DFT results

## α-cristobalite SiO<sub>2</sub>(101) with 4.9 Q³ silanols/nm², C atom (in C4H11OSi; bonded to 3 H and Si; one of 2 alike) of the adsorbed product of the step O-H* + SiMe3(OEt) → O-SiMe2(OEt)* + CH4, adsorbate coverage of 0.61 per nm²
HSE06 ΔSCF on r2SCAN+rVV10 geometries results
remark: its lab check passed, but had no case like this; the product may have lower forms
C 1s XPS binding energy referred to the vacuum level of the surface before adsorption and calibrated to a single measured peak: 290.14 eV